Relaxed structures from a DFT study of a Si vacancy near the interface of Al2O3 on Si(001)

They can include metastable forms and reference structures, such as a clean host or a free molecule. Learned potentials proposed many of the starting structures, and made any amorphous part.

A periodic cell (Al54H4O93Si103, charge -1, net moment 1 μB), relaxed in HSE06:
254
Lattice="10.8885 0 0 0 10.8885 0 0.0498 0.3116 31.9149" pbc="T T T"
O 1.442 4.228 0.07
O 4.04 7.083 0.112
Si 8.376 2.58 0.548
Si 0.235 5.286 0.541
Si 5.115 5.915 0.53
Si 6.01 10.422 0.502
Si 10.705 0.455 0.681
Si 2.559 3.177 0.713
Si 3.045 8.242 0.71
Si 7.741 8.761 0.653
Si 6.882 1.329 1.836
Si 1.393 6.951 1.808
Si 6.812 6.965 1.844
Si 9.569 4.156 1.889
Si 9.51 9.697 1.878
Si 1.435 1.544 1.98
Si 4.122 4.329 1.977
Si 4.314 9.665 1.998
Si 5.535 2.828 3.148
Si 2.854 0.143 3.241
Si 8.213 5.584 3.171
Si 0.05 8.309 3.169
Si 8.226 0.134 3.339
Si 0.017 2.85 3.337
Si 2.726 5.651 3.304
Si 5.55 8.258 3.371
Si 6.875 4.199 4.549
Si 4.184 1.522 4.595
Si 1.409 4.241 4.641
Si 9.581 6.95 4.558
Si 1.434 9.655 4.556
Si 9.582 1.485 4.688
Si 4.123 6.942 4.673
Si 6.903 9.634 4.688
Si 5.51 5.542 5.947
Si 0.087 0.105 5.966
Si 5.523 0.141 5.983
Si 2.805 2.867 5.952
Si 8.218 2.875 5.985
Si 0.049 5.605 5.969
Si 2.77 8.318 5.984
Si 8.269 8.282 5.996
Si 1.449 1.486 7.3
Si 4.165 4.2 7.332
Si 9.596 4.23 7.335
Si 1.428 6.944 7.348
Si 6.878 6.913 7.305
Si 9.624 9.646 7.35
Si 4.151 9.661 7.334
Si 6.885 1.495 7.356
Si 2.793 0.135 8.672
Si 8.269 0.131 8.711
Si 0.091 2.844 8.665
Si 5.523 2.855 8.701
Si 2.806 5.559 8.688
Si 8.238 5.59 8.68
Si 0.077 8.297 8.713
Si 5.521 8.271 8.673
Si 4.146 1.486 10.027
Si 1.444 4.189 10.05
Si 6.907 4.225 10.037
Si 6.888 9.63 10.038
Si 1.44 9.671 10.042
Si 9.649 1.498 10.076
Si 4.191 6.89 10.059
Si 9.6 6.932 10.055
Si 2.782 8.261 11.34
Si 5.513 0.126 11.355
Si 2.807 2.82 11.415
Si 8.298 2.917 11.393
Si 0.059 5.544 11.389
Si 8.248 8.283 11.424
Si 0.13 0.14 11.46
Si 5.567 5.529 11.451
Si 6.897 1.535 12.645
Si 1.445 6.89 12.702
Si 4.13 9.625 12.664
Si 4.191 4.131 12.783
Si 6.948 6.888 12.822
Si 9.613 9.659 12.772
Si 1.475 1.518 12.864
Si 9.643 4.227 12.852
Si 8.265 0.268 14.019
Si 2.776 5.486 14.036
Si 5.514 8.308 14.005
Si 0.075 8.223 14.068
Si 2.869 10.961 14.142
Si 5.595 2.774 14.168
Si 0.164 2.936 14.242
Si 8.295 5.568 14.288
Si 6.606 10.002 15.206
Si 4.821 0.813 15.322
Si 4.145 6.907 15.284
Si 1.401 9.623 15.405
Si 9.557 1.593 15.516
Si 1.769 4.051 15.583
Si 6.909 4.11 15.598
Si 9.682 6.987 15.657
O 7.314 9.353 16.541
Si 10.492 10.61 16.532
Si 2.675 8.106 16.637
Si 5.444 5.555 16.651
Si 0.608 5.757 16.677
Si 8.851 8.897 16.951
Si 8.032 2.615 17.103
O 1.624 6.969 17.254
H 6.311 6.42 17.515
Si 4.152 0.913 17.558
O 7.075 1.378 17.564
O 3.556 8.781 17.813
O 2.628 1.137 17.857
H 10.865 11.045 17.898
O 0.275 5.132 18.191
O 8.521 3.346 18.471
O 8.822 8.72 18.547
O 4.981 0.647 18.92
Al 1.639 0.669 19.241
Al 7 0.925 19.281
Al 0.755 3.75 19.25
O 1.451 9.88 19.358
O 0.444 2.04 19.473
O 2.342 4.5 19.521
Al 3.693 8.281 19.462
Al 1.1 6.103 19.648
O 5.419 7.643 19.589
O 8.795 0.635 19.68
O 5.189 4.791 19.674
O 7.856 5.601 19.83
Al 6.171 6.125 19.987
O 2.256 7.412 20.046
Al 8.66 9.703 19.984
Al 7.783 3.744 20.082
O 10.664 7.227 20.146
O 6.872 10.178 20.169
O 6.639 2.352 20.273
Al 3.768 4.41 20.506
Al 0.8 8.726 20.455
Al 4.344 0.233 20.558
O 2.762 1 20.604
Al 9.923 1.617 20.571
O 0.161 4.772 20.573
Al 9.059 6.652 20.659
O 4.265 9.411 20.71
Al 6.037 8.757 20.904
O 10.146 9.637 20.919
O 8.042 8.138 21.098
O 9.153 3.136 21.165
O 4.097 3.025 21.566
O 6.091 6.577 21.751
O 5.25 0.77 21.949
O 10.713 0.988 22.002
Al 5.861 2.535 21.992
O 6.945 4.064 22.03
O 3.36 5.492 21.97
Al 2.717 1.98 22.052
Al 10.411 4.477 22.172
O 9.038 5.721 22.211
O 1.369 9.205 22.18
O 1.462 3.204 22.369
Al 10.666 10.096 22.552
Al 4.634 6.457 22.698
O 6.188 9.178 22.698
O 7.363 1.698 22.915
Al 8.211 8.467 22.882
Al 6.659 10.966 22.92
Al 8.31 3.143 22.97
Al 2.139 4.703 22.987
Al 7.207 5.599 23.056
O 0.683 5.653 23.076
O 3.983 7.944 23.278
O 9.985 8.355 23.261
O 8.318 10.238 23.262
O 2.153 0.982 23.37
Al 2.442 8.755 23.442
Al 0.399 1.838 23.549
O 10.045 3.197 23.48
O 5.269 2.76 23.945
O 7.623 7.179 23.941
O 5.461 5.583 23.956
Al 10.897 7.036 23.984
O 10.692 10.912 24.24
O 7.94 4.389 24.298
Al 4.993 9.189 24.251
O 2.964 4.168 24.43
O 5.739 10.844 24.51
O 1.478 7.847 24.615
Al 4.733 4.226 24.684
O 3.218 9.799 24.689
Al 9.097 10.498 24.838
Al 2.176 0.481 25.096
Al 5.09 1.455 25.068
O 1.044 2.084 25.34
O 10.253 6.176 25.38
Al 8.864 5.082 25.586
Al 7.386 7.695 25.628
O 5.705 8.316 25.648
O 3.468 1.606 25.703
O 8.537 9.06 25.707
Al 2.332 3.183 25.86
O 8.537 0.608 26.203
Al 1.997 8.448 26.231
O 7.723 6.127 26.439
O 1.445 10.239 26.427
O 4.485 4.359 26.469
O 5.884 2.039 26.555
O 1.851 4.921 26.598
O 9.857 4.242 26.816
O 3.469 7.458 26.773
Al 0.27 5.761 26.933
Al 3.407 5.723 27.068
Al 7.347 1.383 27.191
O 0.796 7.537 27.206
Al 5.199 8.134 27.422
Al 8.22 9.773 27.362
O 2.76 2.904 27.73
Al 4.731 2.876 27.668
O 7.244 8.308 27.694
Al 0.413 10.88 27.74
O 9.937 9.744 27.943
Al 9.672 2.995 27.999
O 7.964 2.658 28.184
Al 7.618 6.606 28.165
O 7.047 10.902 28.228
O 10.617 1.536 28.336
O 5.654 6.553 28.253
O 4.688 9.438 28.392
O 9.434 6.905 28.543
Al 10.629 8.158 28.491
O 0.508 5.243 28.688
O 4.437 1.367 28.78
Al 1.91 4.216 28.823
O 3.326 5.293 28.843
Al 2.71 1.565 28.949
O 5.61 3.79 28.945
O 1.805 10.963 28.926
Al 5.455 10.763 29.135
O 7.963 5.239 29.285
Al 5.01 5.411 29.412
Al 7.29 3.652 29.535
Al 9.813 5.422 29.628
O 9.905 3.527 29.683
O 1.648 2.725 29.866
O 0.545 8.63 29.884
Al 10.863 2.097 30.178
Al 1.414 9.966 30.377
O 5.711 10.918 30.85
O 0.427 0.462 31.036
O 5.535 5.564 31.026
O 7.549 3.179 31.156
O 10.302 6.009 31.178
H 8.207 8.695 31.184
H 3.397 2.851 31.538
O 2.628 9.597 31.49
O 9.797 1.994 31.877

A periodic cell (Al54H4O93Si103, charge -2), relaxed in HSE06:
254
Lattice="10.8885 0 0 0 10.8885 0 0.0498 0.3116 31.9149" pbc="T T T"
O 1.458 4.225 0.074
O 4.061 7.076 0.111
Si 5.131 5.903 0.53
Si 6.029 10.413 0.511
Si 8.381 2.569 0.552
Si 0.244 5.273 0.551
Si 10.72 0.447 0.686
Si 2.575 3.172 0.711
Si 3.058 8.234 0.701
Si 7.765 8.753 0.657
Si 1.416 6.939 1.812
Si 6.837 6.95 1.84
Si 6.907 1.313 1.852
Si 9.588 4.136 1.898
Si 9.536 9.684 1.885
Si 1.46 1.533 1.98
Si 4.146 4.314 1.979
Si 4.333 9.649 1.997
Si 2.885 0.134 3.243
Si 5.566 2.819 3.158
Si 8.242 5.573 3.175
Si 0.082 8.3 3.177
Si 0.047 2.837 3.344
Si 2.756 5.64 3.309
Si 8.261 0.121 3.353
Si 5.579 8.245 3.37
Si 4.222 1.506 4.601
Si 1.445 4.225 4.648
Si 6.914 4.186 4.558
Si 9.618 6.933 4.564
Si 1.476 9.642 4.563
Si 9.625 1.468 4.702
Si 4.162 6.925 4.681
Si 6.939 9.612 4.696
Si 0.142 0.094 5.979
Si 5.567 0.125 5.991
Si 2.849 2.853 5.958
Si 8.263 2.863 5.996
Si 5.556 5.53 5.958
Si 0.09 5.592 5.977
Si 2.816 8.305 5.993
Si 8.311 8.262 6.006
Si 1.512 1.469 7.319
Si 4.217 4.181 7.337
Si 9.649 4.213 7.349
Si 6.93 6.891 7.327
Si 4.203 9.643 7.347
Si 9.68 9.627 7.349
Si 6.936 1.475 7.365
Si 1.477 6.926 7.356
Si 2.863 0.121 8.698
Si 8.336 0.113 8.711
Si 0.155 2.832 8.678
Si 5.573 2.836 8.711
Si 2.865 5.541 8.692
Si 8.292 5.563 8.706
Si 0.134 8.287 8.721
Si 5.577 8.258 8.691
Si 6.957 9.623 10.044
Si 4.227 1.465 10.066
Si 9.721 1.476 10.081
Si 1.521 4.168 10.064
Si 6.962 4.183 10.059
Si 4.243 6.869 10.069
Si 9.66 6.922 10.065
Si 1.501 9.657 10.057
Si 5.636 0.132 11.395
Si 8.36 2.859 11.41
Si 0.144 5.545 11.385
Si 2.856 8.26 11.354
Si 8.307 8.273 11.436
Si 0.203 0.132 11.479
Si 2.872 2.791 11.451
Si 5.616 5.498 11.455
Si 1.518 6.885 12.721
Si 4.239 9.623 12.652
Si 7.035 1.486 12.762
Si 4.293 4.071 12.812
Si 9.727 4.201 12.8
Si 6.996 6.862 12.812
Si 9.675 9.658 12.779
Si 1.562 1.472 12.921
Si 2.85 5.448 14.017
Si 5.595 8.312 14.007
Si 0.117 8.237 14.073
Si 8.355 0.15 14.174
Si 5.656 2.681 14.234
Si 0.185 2.922 14.235
Si 8.388 5.533 14.221
Si 3.038 10.932 14.173
Si 4.197 6.893 15.243
Si 1.51 9.595 15.356
Si 6.699 9.871 15.39
Si 4.889 0.761 15.526
Si 9.663 1.573 15.611
Si 1.764 4.078 15.562
Si 6.988 4.156 15.578
Si 9.628 7.055 15.609
Si 0.519 5.751 16.599
Si 5.796 5.891 16.605
Si 2.71 8.048 16.624
Si 0.354 0.219 16.687
Si 7.881 8.319 16.912
Si 8.105 2.707 17.138
O 6.863 7.049 17.136
O 1.611 6.909 17.355
O 1.484 1.099 17.481
H 10.405 10.297 17.608
O 6.942 1.577 17.654
Si 5.104 1.891 17.671
H 5.128 5.356 17.802
O 3.597 8.693 17.787
O 0.147 5.15 18.106
O 8.376 8.901 18.327
O 8.596 3.322 18.56
O 5.14 0.693 18.952
Al 1.493 0.803 19.186
Al 1.224 6.366 19.202
Al 6.978 0.906 19.428
Al 0.475 3.923 19.367
Al 3.747 8.354 19.45
O 1.394 10.011 19.382
O 8.766 0.606 19.636
O 0.335 2.181 19.637
O 2.094 4.721 19.631
O 5.434 7.681 19.671
O 5.064 4.916 19.855
O 7.822 5.532 19.891
O 10.711 7.293 19.931
Al 8.609 9.597 19.935
O 2.292 7.547 20.007
Al 6.181 6.154 20.109
Al 7.795 3.729 20.161
O 6.626 2.389 20.339
O 2.725 1.165 20.444
Al 0.806 8.78 20.418
O 6.918 10.214 20.415
Al 4.304 0.358 20.471
O 10.522 4.909 20.541
Al 9.838 1.576 20.621
Al 3.599 4.521 20.559
Al 9.269 6.379 20.638
O 4.241 9.527 20.671
O 10.104 9.615 20.875
O 8.111 8.025 21.035
Al 5.957 8.817 20.954
O 9.066 3.046 21.298
O 3.957 3.104 21.606
O 5.174 0.824 21.937
Al 2.518 2.082 21.946
O 6.094 6.589 21.851
Al 5.763 2.578 22.034
O 3.295 5.584 22.044
O 10.617 0.937 22.054
O 1.318 3.403 22.149
O 6.885 4.058 22.116
Al 10.406 4.394 22.238
O 1.322 9.226 22.179
O 8.995 5.678 22.338
Al 10.575 10.041 22.537
O 6.095 9.17 22.717
Al 4.619 6.473 22.756
Al 8.228 8.371 22.798
Al 6.618 10.946 22.844
O 7.314 1.667 22.988
Al 8.249 3.118 23.039
Al 2.086 4.748 22.994
Al 7.198 5.589 23.097
O 0.623 5.66 23.106
O 8.278 10.158 23.218
O 3.938 7.95 23.319
O 9.976 8.329 23.256
O 2.012 1.149 23.352
Al 2.399 8.759 23.43
O 10.01 3.134 23.585
Al 0.227 1.699 23.669
O 5.217 2.78 23.94
O 5.403 5.597 24.035
Al 10.857 7.024 24.013
O 7.597 7.185 23.959
Al 4.957 9.217 24.24
O 10.604 10.863 24.274
O 2.867 4.119 24.428
O 7.888 4.359 24.374
O 5.734 10.847 24.5
O 1.446 7.858 24.633
O 3.186 9.894 24.573
Al 4.649 4.223 24.686
Al 8.984 10.461 24.818
Al 5.079 1.456 25.039
Al 2.17 0.489 25.066
O 10.22 6.176 25.418
O 0.98 1.996 25.45
Al 8.824 5.089 25.62
Al 7.33 7.698 25.622
O 3.447 1.611 25.676
O 5.656 8.341 25.671
O 8.487 9.044 25.739
Al 2.278 3.141 25.873
O 8.484 0.592 26.197
Al 1.93 8.415 26.265
O 1.448 10.208 26.417
O 5.847 2.036 26.549
O 4.429 4.349 26.473
O 7.69 6.151 26.465
O 1.81 4.899 26.635
O 3.42 7.456 26.79
O 9.822 4.248 26.851
Al 0.228 5.745 26.962
Al 3.375 5.717 27.081
Al 7.307 1.38 27.186
O 0.745 7.518 27.241
Al 5.169 8.142 27.444
Al 8.186 9.771 27.38
O 2.735 2.881 27.732
Al 4.698 2.868 27.664
Al 0.395 10.888 27.702
O 7.198 8.322 27.751
O 9.917 9.748 27.946
Al 9.637 2.984 28.014
O 7.93 2.648 28.19
Al 7.584 6.617 28.189
O 7.015 10.909 28.238
O 10.586 1.526 28.344
O 5.611 6.547 28.259
O 4.648 9.434 28.426
Al 10.587 8.164 28.52
O 9.392 6.914 28.591
O 0.475 5.239 28.716
O 4.413 1.36 28.793
Al 1.878 4.206 28.812
O 5.581 3.779 28.946
O 3.296 5.279 28.855
O 1.777 10.952 28.913
Al 2.685 1.552 28.953
Al 5.433 10.761 29.151
O 7.931 5.23 29.296
Al 4.981 5.398 29.416
Al 7.26 3.642 29.545
Al 9.782 5.414 29.65
O 9.876 3.514 29.697
O 1.624 2.717 29.866
O 0.515 8.622 29.912
Al 10.844 2.083 30.179
Al 1.406 9.955 30.37
O 5.718 10.919 30.862
O 0.434 0.455 31.04
O 5.53 5.544 31.023
O 7.541 3.168 31.167
O 10.289 5.989 31.201
H 8.234 8.695 31.186
H 3.404 2.856 31.522
O 2.632 9.579 31.474
O 9.8 1.979 31.881

A periodic cell (Al54H4O93Si103, charge -2), relaxed in HSE06:
254
Lattice="10.8885 0 0 0 10.8885 0 0.0498 0.3116 31.9149" pbc="T T T"
O 1.432 4.206 0.074
O 4.026 7.068 0.111
Si 8.366 2.568 0.541
Si 0.233 5.269 0.548
Si 5.105 5.906 0.54
Si 6.013 10.407 0.507
Si 7.735 8.738 0.645
Si 10.692 0.447 0.671
Si 2.553 3.154 0.705
Si 3.043 8.224 0.739
Si 6.885 1.307 1.837
Si 1.39 6.923 1.821
Si 6.809 6.945 1.84
Si 9.561 4.135 1.882
Si 9.507 9.675 1.86
Si 1.433 1.517 1.965
Si 4.116 4.302 1.968
Si 4.326 9.643 2.008
Si 5.52 2.798 3.14
Si 2.846 0.114 3.228
Si 8.202 5.555 3.161
Si 0.035 8.281 3.163
Si 8.224 0.096 3.333
Si 0.01 2.817 3.318
Si 2.72 5.612 3.306
Si 5.555 8.229 3.374
Si 6.863 4.167 4.534
Si 1.429 9.624 4.541
Si 4.165 1.492 4.587
Si 1.397 4.196 4.634
Si 9.567 6.914 4.551
Si 9.583 1.449 4.672
Si 4.123 6.906 4.664
Si 6.905 9.595 4.694
Si 5.503 5.504 5.939
Si 0.087 0.07 5.952
Si 5.503 0.101 5.958
Si 2.782 2.819 5.957
Si 8.207 2.832 5.956
Si 0.031 5.559 5.952
Si 8.259 8.228 6.006
Si 2.761 8.279 5.96
Si 1.435 1.432 7.319
Si 6.875 1.445 7.315
Si 4.154 4.16 7.311
Si 9.578 4.176 7.314
Si 1.419 6.896 7.313
Si 6.867 6.854 7.322
Si 4.141 9.62 7.305
Si 9.632 9.603 7.326
Si 0.042 2.785 8.661
Si 5.512 2.801 8.658
Si 2.792 5.522 8.658
Si 8.229 5.51 8.69
Si 0.086 8.247 8.681
Si 5.497 8.236 8.66
Si 2.792 10.954 8.675
Si 8.247 10.959 8.66
Si 4.167 1.43 9.996
Si 1.419 4.149 9.998
Si 6.878 4.127 10.034
Si 4.157 6.862 10.041
Si 9.598 6.899 10.015
Si 1.445 9.583 10.049
Si 6.89 9.584 10.014
Si 9.579 1.423 10.058
Si 2.783 2.763 11.325
Si 0.06 5.526 11.341
Si 5.553 10.983 11.342
Si 8.189 2.757 11.434
Si 5.547 5.499 11.381
Si 2.795 8.21 11.411
Si 8.24 8.219 11.399
Si 0.06 10.921 11.39
Si 1.464 1.382 12.696
Si 4.201 4.064 12.654
Si 9.574 4.19 12.692
Si 4.224 9.603 12.656
Si 6.845 1.388 12.842
Si 1.401 6.828 12.762
Si 6.924 6.828 12.783
Si 9.569 9.59 12.781
Si 0.061 2.81 13.942
Si 2.848 5.398 13.976
Si 5.659 8.346 14.026
Si 2.909 10.962 14.026
Si 10.885 8.172 14.135
Si 5.358 2.675 14.171
Si 8.269 5.451 14.215
Si 8.168 10.859 14.219
Si 4.176 6.945 15.138
Si 9.684 1.415 15.332
Si 1.522 9.54 15.271
Si 1.499 4.024 15.351
Si 6.785 4.043 15.477
Si 4.239 1.155 15.636
Si 9.595 6.84 15.683
Si 6.682 9.699 15.671
Si 0.592 0.429 16.37
Si 5.69 5.835 16.45
Si 2.28 2.103 16.526
O 9.101 2.3 16.591
Si 2.719 8.038 16.562
Si 0.556 5.685 16.691
Si 7.955 8.128 16.936
O 1.616 6.899 17.08
Si 7.679 2.752 17.264
O 6.813 6.824 17.366
O 6.864 1.435 17.749
H 4.959 5.387 17.683
H 0.126 0.181 17.776
O 3.556 8.606 17.797
O 2.2 2.274 18.234
O 0.476 4.978 18.186
O 8.48 8.764 18.371
O 7.951 3.627 18.57
Al 6.295 6.26 19.087
Al 1.145 3.565 19.224
Al 1.756 0.829 19.343
Al 6.948 1.029 19.427
O 1.68 9.997 19.364
Al 3.656 8.305 19.479
O 2.568 4.651 19.579
O 5.372 7.653 19.563
Al 1.117 6.027 19.664
O 0.402 1.978 19.787
O 5.549 4.821 19.791
O 7.845 5.862 19.804
Al 8.842 9.654 19.84
O 8.623 0.548 19.895
O 2.198 7.428 19.991
O 10.643 7.237 20.061
O 6.105 10.483 20.066
Al 7.332 3.977 20.203
Al 0.93 8.756 20.375
O 3.104 1.009 20.542
O 6.463 2.341 20.459
Al 4.004 4.539 20.544
O 0.341 4.654 20.551
Al 9.012 6.825 20.635
Al 9.802 1.669 20.706
O 10.311 9.703 20.773
Al 4.552 10.894 20.838
O 8.022 8.446 21.035
Al 5.975 8.548 21.043
O 4.151 9.204 20.96
O 8.992 3.22 21.139
O 4.19 3.175 21.651
O 6.135 6.879 21.895
Al 10.363 4.626 22.044
O 3.452 5.604 21.975
Al 2.984 1.932 22.077
O 6.889 4.181 22.081
O 9.032 5.869 22.149
O 1.41 9.181 22.144
O 10.517 0.991 22.183
Al 5.833 2.587 22.177
O 5.077 0.838 22.304
O 1.659 3.153 22.35
Al 10.733 10.073 22.547
Al 4.685 6.554 22.764
O 6.243 9.318 22.761
Al 8.338 3.242 22.928
Al 2.188 4.74 22.9
Al 8.155 8.61 22.917
O 7.355 1.793 23.004
O 0.719 5.713 22.973
Al 7.205 5.737 23.061
O 9.961 8.381 23.132
Al 6.677 11.061 23.147
O 2.14 0.943 23.27
O 10.117 3.362 23.336
Al 0.53 2.064 23.367
O 4.012 7.99 23.425
Al 2.453 8.776 23.45
O 8.356 10.336 23.419
Al 10.892 7.068 23.912
O 5.5 5.635 23.998
O 7.683 7.277 23.99
O 5.258 2.811 24.051
O 7.994 4.48 24.258
O 10.918 10.648 24.337
O 2.956 4.262 24.425
Al 4.966 9.244 24.368
O 1.452 7.871 24.598
Al 4.722 4.305 24.72
O 3.153 9.821 24.746
O 5.742 10.871 24.699
Al 9.267 10.48 24.931
Al 1.949 0.45 25.01
Al 4.973 1.475 25.131
O 0.965 2.164 25.191
O 10.279 6.202 25.333
O 3.322 1.603 25.639
Al 8.881 5.139 25.576
Al 7.424 7.75 25.683
O 5.732 8.345 25.708
Al 2.294 3.188 25.797
O 8.62 9.069 25.797
O 8.604 0.639 26.232
Al 1.984 8.495 26.215
O 4.491 4.411 26.496
O 7.749 6.166 26.464
O 1.421 10.261 26.506
O 5.821 2.042 26.595
O 1.843 4.92 26.617
O 9.862 4.272 26.799
O 3.459 7.49 26.782
Al 0.272 5.789 26.909
Al 3.393 5.756 27.071
Al 7.335 1.4 27.154
O 0.784 7.556 27.192
Al 8.241 9.798 27.427
Al 5.199 8.159 27.461
O 2.761 2.911 27.708
Al 4.719 2.925 27.704
O 7.253 8.339 27.742
Al 0.42 10.881 27.823
Al 9.666 3.013 27.977
O 9.937 9.766 28.047
O 7.953 2.688 28.145
Al 7.624 6.634 28.196
O 7.046 10.94 28.227
O 10.629 1.563 28.332
O 5.659 6.584 28.283
O 4.685 9.471 28.415
Al 10.651 8.162 28.513
O 9.431 6.938 28.583
O 0.494 5.271 28.676
O 4.434 1.408 28.818
Al 1.897 4.238 28.776
O 3.321 5.309 28.842
Al 2.707 1.596 28.956
O 5.615 3.821 28.96
O 1.826 10.988 28.975
Al 5.454 10.802 29.145
O 7.966 5.254 29.296
Al 5.003 5.433 29.424
Al 7.3 3.664 29.528
Al 9.814 5.436 29.631
O 9.888 3.541 29.667
O 1.634 2.762 29.845
O 0.624 8.616 29.878
Al 10.858 2.12 30.177
Al 1.439 9.973 30.405
O 5.718 10.924 30.857
O 0.415 0.463 31.024
O 5.535 5.564 31.035
O 7.543 3.163 31.143
O 10.307 6.006 31.185
H 8.193 8.673 31.172
H 3.38 2.832 31.518
O 2.623 9.61 31.547
O 9.793 1.995 31.861
